Calculated properties

[DFT (PBEsol)] Ba₃SrNb₂O₉ (P6₃/mmc), +2% (0001) biaxial strain: strain-induced change in total energy = 6.316 meV/atom, ⟨σ_∥⟩ (tension positive) = 3.236 GPa
[MACE-MPA-0 (machine-learned potential)] Nb₃TiSi₂Sn₂ (P3̄m1), P3̄m1 ordering, 20% unlike pairs: v_t (polycrystal) = 3.114 km/s, Debye temperature derived from elastic moduli = 387.6 K
[PBEsol0] In₅AlAs₄Sb₂ (Pmm2) (remark: doubtful: the run may have ended in a false, metastable or unconverged electronic or spin state): calculated band-gap energy = 0.58 eV
[DFT-LDA] Y₂Re₂CSi₂ (C2/m): density of states within about 0.2 eV of the Fermi energy = 0.553 states/eV per atom
[DFT-LDA] CH4N2Se (Pmc21), +3.6% shear strain between [100] and [001]: calculated E_g^dir = 2.671 eV
[r2SCAN meta-GGA] Sc6Zn6SnPb2 (C2/m), at 9 GPa: distance from zinc to the furthest atom in its first coordination sphere = 2.845 angstrom, ΔV/V_0 = -9.076 %
[rMS-RPBEl] Pt5NiPdSi2 (I-4m2), +0.5% biaxial strain in the (001) plane: density of states within about 0.2 eV of the Fermi energy = 0.678 states/eV per atom
[MACE-MPA-0 (machine-learned potential)] RuCuAl2 (Imm2): K_0 = 133 GPa
[DD-PBE0] C₄H₄I₂HgN₂ (C2/c), fixed C₄H₄Br₂HgN₂ cell: calculated E_g^dir = 2.679 eV
[M11-L] RbVP₂O₈ (C2/m) (remark: doubtful): average electron effective mass = 1.42 m_0
[PET-OMat-S (machine-learned potential)] Ag₂Cu₄Ni₃Sn₃ (P3m1) (remark: without LO-TO splitting): highest Γ-point phonon frequency = 203 cm⁻¹
[r2SCAN meta-GGA] Sb2RuFeO6 (Cm), -4.5% uniaxial strain along [100], other dimensions held: magnetization M = 0.60 μ_B/atom